When the (101) surface plane of Fe4 Rh5 Zn1 in #123 (slab thickness = 11.6 Å) is calculated with r2SCAN, the workfunction is 3.96 eV.
When the (10-10) surface plane of Co3 Fe1 Pd2 in #164 (slab thickness = 9.1 Å) is calculated with HSE06, the workfunction is 4.49 eV.
When the (11-20) surface plane of Fe1 I1 Na1 O6 in #149 (slab thickness = 7.5 Å) is calculated with vdW-DF2 (remark: doubtful), the workfunction is 7.17 eV.
When the (110) surface plane of Ga4 Pd1 Sc5 in #123 (slab thickness = 9.4 Å) is calculated with HSE06, the workfunction is 3.81 eV.
When a (100) film of Nb2In5 (about 10 Å thick) is calculated with mBEEF, the workfunction is 4.22 eV.
We ran r2SCAN on the (101) surface of Ca3MgAg2 in P4/mmm (10.4 Å film) and found that its workfunction is 3.20 eV.
When the (001) surface plane of Co1 Ge2 Zr3 in #62 (slab thickness = 15.6 Å) is calculated with HSE06, the workfunction is 4.09 eV.
We ran PBEsol on the (100) surface plane of Hf1 Pt2 Si2 in #139 (slab thickness = 7.9 Å) and found that its workfunction is 4.81 eV.
We ran r2SCAN on the (0001) surface plane of D024 ZrPd3 (slab thickness = 11.5 Å) and found that its workfunction is 4.66 eV.
When a (11-20) film of B1 Ir1 (~14 Å thick, outermost Ir replaced by Rh) is calculated with PBEsol, the workfunction is 5.13 eV.
We ran r2SCAN on the (10-10) surface plane of Ca3 Cu1 In3 Si2 in #189 (slab thickness = 18.7 Å) and found that its workfunction is 3.11 eV.
We ran PBEsol on a (100) film of Ni1 Si2 Ti1 (~11 Å thick, indexed on the ordered crystal's axes, outermost Ti replaced by Ta) and found that its workfunction is 4.67 eV.
We ran r2SCAN on the (100) surface plane of Mo1 Si4 Ti1 in #12 (slab thickness = 13.5 Å) and found that its workfunction is 4.56 eV.
We ran r2SCAN on the (001) surface plane of Ag1 Cu1 in #11 (slab thickness = 6.0 Å) (remark: doubtful) and found that its workfunction is 4.38 eV.
We ran vdW-DF2 on the (0001) surface plane of Ca2 Mg4 Zn1 in #166 (slab thickness = 14.8 Å) and found that its workfunction is 3.80 eV.
When the (100) surface plane of Ni2 Pu2 Sn1 in #127 (slab thickness = 3.5 Å) is calculated with LDA (remark: not the ground state), the workfunction is 3.16 eV.
We ran PBEsol on the (11-20) surface plane of Cr2 Mo1 N4 W1 in #187 (slab thickness = 7.0 Å) (remark: doubtful) and found that its workfunction is 4.32 eV.
We ran r2SCAN on the (11-20) surface plane of Sn3 Sr1 Ti1 in #194 (slab thickness = 13.8 Å) and found that its workfunction is 4.21 eV.
We ran PBEsol on the (11-20) surface plane of alpha-Fe2O3 (slab thickness = 9.4 Å) (remark: doubtful) and found that its workfunction is 5.48 eV. Experiment gives Fe2O3 (R-3c) a work function of 5.4 eV (average for clean surface).
When the (001) surface plane of As1 Ru1 Se1 in #4 (slab thickness = 8.5 Å) is calculated with r2SCAN, the workfunction is 4.96 eV.
When the (10-10) surface plane of Al6 Cu2 Ru1 in #164 (slab thickness = 10.5 Å) is calculated with r2SCAN+SOC, the workfunction is 4.46 eV.
When the (110) surface plane of Pd3 Sr2 in #64 (slab thickness = 9.7 Å) is calculated with PBEsol, the workfunction is 3.23 eV.
We ran HSE06 on the (010) surface plane of F1 K2 N2 in #12 (slab thickness = 7.6 Å) and found that its workfunction is 1.23 eV.
When the (110) surface of MoMnIrSi in F-43m (8.4 Å film) is calculated with PBEsol (remark: doubtful), the workfunction is 4.68 eV.
We ran r2SCAN+SOC on the (100) surface plane of Cl4 Cs2 I2 Nb1 in #139 (slab thickness = 15.4 Å) and found that its workfunction is 4.34 eV.
We ran r2SCAN+SOC on the (001) surface of ε-Cu3Sn in Pmmn (4.8 Å film) and found that its workfunction is 4.56 eV.
We ran N12 on the (100) surface of LaCuRhGe2 in I-4m2 (8.4 Å film) and found that its workfunction is 3.34 eV.
We ran vdW-DF-C09 on the (100) surface plane of P1 Rh3 Y1 in #107 (slab thickness = 7.9 Å) and found that its workfunction is 4.00 eV.
When the (111) surface plane of L12 AgCu3 (slab thickness = 8.6 Å) is calculated with LDA, the workfunction is 5.06 eV.
We ran PBEsol on the (110) surface plane of Ag1 Pd1 Sc2 in #123 (slab thickness = 14.1 Å) and found that its workfunction is 3.58 eV.
We ran HSE06 on the (010) surface of La3In2Ga2 in C2/m (10.4 Å film) and found that its workfunction is 3.07 eV.
When the (100) surface of BaMgZnGa2 in I-4m2 (4.5 Å film) is calculated with LDA, the workfunction is 2.20 eV.